Q: What does PBEsol give for Li7TaO6 in R3 (on the lattice of Li7BiO6)?
A: The theoretical smallest direct gap is 4.571 eV.

Task: estimate the HSE06@PBE result for Cd2As2O7 in C2/m, monoclinic (in the unit cell of Zn2As2O7).
Answer: theoretical band gap 3.76 eV